First-principles data

GGA-PBE predicts that LaY2ScO6 (space group Cm) (on the lattice of LaY2LuO6) has a mean distance to the nearest neighbour of 2.208 Å and a mean distance from the Sc site to its 6 nearest neighbours of 2.231 Å.
r²SCAN gives MgZnSSe (space group P3m1) (in the unit cell of CdZnSSe) a mean distance to the nearest neighbour of 2.464 Å and a mean distance from the Mg site to its 4 nearest neighbours of 2.533 Å.
r²SCAN gives VW2MoSi8 (space group P2/m) ((010) in-plane biaxial strain of +2%, no out-of-plane cell relaxation) a mean distance to the nearest neighbour of 2.597 Å, a shortest distance from V to its first shell of neighbours of 2.594 Å and a longest distance from V to its first shell of neighbours of 2.640 Å.
GGA-PBEsol predicts that NbMoN2 (space group P-3m1) (in the unit cell of WMoN2) has a mean distance to the nearest neighbour of 2.158 Å and a mean distance from the Nb site to its 6 nearest neighbours of 2.188 Å.
LDA predicts that GaSb (gallium(III) antimonide) (uniaxial [111] strain of +3%, laterally clamped) has a mean distance to the nearest neighbour of 2.636 Å, a shortest distance from Sb to its first shell of neighbours of 2.636 Å and a longest distance from Sb to its first shell of neighbours of 2.668 Å.
GGA-PBEsol predicts that GeSi2O6 (space group C222) ((010) in-plane biaxial strain of +1.6%, no out-of-plane cell relaxation) has a mean distance to the nearest neighbour of 1.652 Å, a shortest distance from Si to its first shell of neighbours of 1.638 Å and a longest distance from Si to its first shell of neighbours of 1.639 Å.
GGA-PBEsol predicts that TaNbAsP (space group Cm) (uniaxial [010] strain of +1.5%, laterally clamped) has a mean distance to the nearest neighbour of 2.548 Å, a shortest distance from Ta to its first shell of neighbours of 2.508 Å and a longest distance from Ta to its first shell of neighbours of 2.635 Å.
GGA-PBE predicts that MoSi2-type Cr2Al (uniaxial [110] strain of +2%, laterally clamped) has a mean distance to the nearest neighbour of 2.460 Å, a shortest distance from Cr to its first shell of neighbours of 2.375 Å and a longest distance from Cr to its first shell of neighbours of 2.412 Å.
GGA-PBEsol gives RuCoAl2 (space group P4/mmm) (in the unit cell of RuRhAl2) a mean distance to the nearest neighbour of 2.573 Å and a mean distance from the Co site to its 8 nearest neighbours of 2.573 Å.
PBE+D3(BJ) predicts that NbWS2Se2 (space group P-6m2) ((0001) in-plane biaxial strain of +2%, no out-of-plane cell relaxation) has a mean distance to the nearest neighbour of 2.515 Å, a shortest distance from Nb to its first shell of neighbours of 2.480 Å and a longest distance from Nb to its first shell of neighbours of 2.480 Å.
GGA-PBEsol predicts that ZrTa2 (space group I4/mmm) (uniaxial [001] strain of +3%, laterally clamped) has a mean distance to the nearest neighbour of 2.867 Å, a shortest distance from Ta to its first shell of neighbours of 2.777 Å and a longest distance from Ta to its first shell of neighbours of 3.366 Å.
GGA-PBEsol gives a 2D slab of NiClI (ε_biax = -1% in plane) a mean distance to the nearest neighbour of 2.491 Å, a height between the outermost atoms of 2.799 Å, a shortest distance from Cl to its first shell of neighbours of 2.416 Å and a longest distance from Cl to its first shell of neighbours of 2.416 Å.
GGA-PBE gives W2IrCu (space group Pmm2) (on the lattice of W2IrPt) a mean distance to the nearest neighbour of 2.758 Å and a mean distance from the Cu site to its 12 nearest neighbours of 2.781 Å.
GGA-PBEsol predicts that Cs3AlO3 (space group P2_1/c) (+4.5% shear, axes [100] and [010]) has a mean distance to the nearest neighbour of 2.242 Å, a shortest distance from Al to its first shell of neighbours of 1.758 Å and a longest distance from Al to its first shell of neighbours of 1.844 Å.
GGA-PBEsol gives Fe2CoNi (space group Pmmm) (uniaxial [010] strain of +1%, laterally clamped) a mean distance to the nearest neighbour of 2.486 Å, a shortest distance from Co to its first shell of neighbours of 2.486 Å and a longest distance from Co to its first shell of neighbours of 2.503 Å.
rev-vdW-DF2 gives Cu2SnHfO4 (space group Cm) (in the unit cell of Cu2SnGeO4) a mean distance to the nearest neighbour of 2.109 Å and a mean distance from the Hf site to its 2 nearest neighbours of 2.014 Å.
GGA-PBE gives Ti2CN (space group R-3m) (uniaxial [1-100] strain of +2.4%, laterally clamped) a mean distance to the nearest neighbour of 2.152 Å, a shortest distance from Ti to its first shell of neighbours of 2.150 Å and a longest distance from Ti to its first shell of neighbours of 2.191 Å.
GGA-PBEsol gives MoGe2 (molybdenum digermanide) (space group Pnma) ((001) in-plane biaxial strain of +3%, no out-of-plane cell relaxation) a mean distance to the nearest neighbour of 2.625 Å, a shortest distance from Mo to its first shell of neighbours of 2.584 Å and a longest distance from Mo to its first shell of neighbours of 2.869 Å.
GGA-PBE gives CdSn2O5 (space group Cmcm) (-4.5% biaxial strain in the (001) plane, other dimensions held) a mean distance to the nearest neighbour of 2.008 Å, a shortest distance from Cd to its first shell of neighbours of 2.101 Å and a longest distance from Cd to its first shell of neighbours of 2.461 Å.
GGA-PBEsol predicts that InGa5N6 (space group Cm) (+1% biaxial strain in the (001) plane, other dimensions held) has a mean distance to the nearest neighbour of 1.967 Å, a shortest distance from N to its first shell of neighbours of 1.926 Å and a longest distance from N to its first shell of neighbours of 2.142 Å.
r²SCAN gives CdNiFe4O8 (space group R3m) (on the lattice of MgNiFe4O8) a mean distance to the nearest neighbour of 1.948 Å and a mean distance from the Cd site to its 4 nearest neighbours of 2.065 Å.
GGA-PBEsol predicts that LuNbO4 (lutetium orthoniobate) (space group P2/c) (in the unit cell of InNbO4) has a mean distance to the nearest neighbour of 1.942 Å and a mean distance from the Lu site to its 6 nearest neighbours of 2.206 Å.
GGA-PBEsol gives SnSi4Ge5 (space group I-4m2) (uniaxial [110] strain of +1%, laterally clamped) a mean distance to the nearest neighbour of 2.437 Å, a shortest distance from Sn to its first shell of neighbours of 2.589 Å and a longest distance from Sn to its first shell of neighbours of 2.589 Å.
r²SCAN predicts that MgCd2ZnTe4 (space group Cm) (+3% shear strain between [100] and [010]) has a mean distance to the nearest neighbour of 2.735 Å, a shortest distance from Zn to its first shell of neighbours of 2.654 Å and a longest distance from Zn to its first shell of neighbours of 2.711 Å.